{"compound": "GaMg₄Y₅", "space_group": "P4/mmm", "method": "r2SCAN meta-GGA", "volume-normalized absorption cross section of a small nanosphere in water (400–700 nm) [μm²/μm³]": 18, "volume-normalized absorption cross section of a small nanosphere in water (700–1350 nm) [μm²/μm³]": 6.0}
{"compound": "Pt₄Sr₃As₄", "space_group": "Pmmm", "method": "r2SCAN meta-GGA", "volume-normalized absorption cross section of a small nanosphere in water (400–700 nm) [μm²/μm³]": 18, "volume-normalized absorption cross section of a small nanosphere in water (700–1350 nm) [μm²/μm³]": 8.3}
{"compound": "W₁₄TiHf", "space_group": "Cmmm", "method": "r2SCAN meta-GGA", "volume-normalized absorption cross section of a small nanosphere in water (400–700 nm) [μm²/μm³]": 12, "volume-normalized absorption cross section of a small nanosphere in water (700–1350 nm) [μm²/μm³]": 4.1}
{"compound": "Sr6AgIn5", "space_group": "Cmmm", "method": "r2SCAN meta-GGA", "volume-normalized absorption cross section of a small nanosphere in water (400–700 nm) [μm²/μm³]": 30, "volume-normalized absorption cross section of a small nanosphere in water (700–1350 nm) [μm²/μm³]": 7.0}